Computed values

compound; space group; functional; remark; formation energy [eV per atom]; experiment
AgCl₅Cs₂FTl; I4mm; PBEsol; -; -1.41; -
Cd₂O₃Sr; P-3m1; PBEsol; -; -1.65; -
FK₂O₂Rh; P-3m1; BEEF-vdW; -; -1.64; -
Ga3In2N4Sb; Imm2; LDA; -; -0.31; -
Cr₂GaInO₆; Pm; BEEF-vdW; -; -1.76; -
Cd₂Hg₃Se₈Zn₃; P3m1; vdW-DF-cx; doubtful: it includes the strain energy of another functional's geometry; -0.39; -
AsCa₂Mg₂P₂SbSr₂; Cm; r²SCAN+D3(BJ); -; -1.25; -
Sc₂SnZn₂; Cmmm; HSE06; -; -0.48; -
Br₆Cu₂Te; R-3; rVV10; -; -0.57; -
HfZn; P4/nmm; MACE-MPA-0 (machine-learned potential); -; -0.14; -
Y2InSbTe6; Cm; rVV10; -; -0.76; -
NiCoO2; R-3m; r2SCAN; -; -1.09; -
AuNiSn₂; P-3m1; RPA@r²SCAN; -; -0.22; -
LiMgPtSb; F-43m; PET-MAD-S 1.6 (machine-learned potential); -; -0.66; -
FeMn₂Ti₃; P4/mmm; LDA; doubtful: it includes the strain energy of another functional's geometry; -0.39; -
C2SiGe3; Imm2; SOGGA11; doubtful: it includes the strain energy of another functional's geometry; 0.77; -
O₆SeSrZr; P312; r2SCAN; -; -2.26; -
LiCuInGaTe4; I-4; PET-OMat-S (machine-learned potential); -; -0.45; -
ScAu2Zn; Fm-3m; r²SCAN+D3(BJ)-ATM+SOC; -; -0.67; -
CNV₄; P-3m1; SevenNet-l3i5 (machine-learned potential); -; -0.68; -
O₂PdRb₂; Cmc2₁; LDA; doubtful: it includes the strain energy of another functional's geometry; -1.26; -
Pt3In; P63/mmc; PET-MAD-S 1.6 (machine-learned potential); -; -0.40; -
GeNbSiW; Pmm2; r2SCAN; -; -0.07; -
Cs3PS3; R3m; PBEsol; -; -0.99; -
MoRh₂Zn; P4/mmm; vdW-DF-cx; -; -0.37; -
AlW; P-1; PET-OMat-S (machine-learned potential); -; 0.02; -
zinc blende MgSe; -; LDA; -; -1.24; MgSe (NaCl type (B1), Fm-3m): formation enthalpy = -272 kJ/mol (298 K)
SnGeS4; Pc; PBEsol; -; -0.32; -
GaSbTe₃; P2₁/m; r²SCAN+rVV10; -; -0.17; -
CaInN₃Sr₂; P4/mmm; HSE06; doubtful: it includes the strain energy of another functional's geometry; -0.37; -
CaHgNaSb; F-43m; PBEsol; -; -0.65; -
AlBTaTi₂; P4/mmm; r²SCAN+SOC; -; -0.35; -